When Sb7O5F11 (#5) (at 7.5 GPa) is calculated with HSE06, the calculated minimum direct band gap is 4.941 eV.
We ran PBEsol on Ga3Ge2 (#166) (on the lattice of Ga3Sn2) and found that its mean density of states in a window of roughly ±0.2 eV centred on E_F is 0.510 states/eV per atom.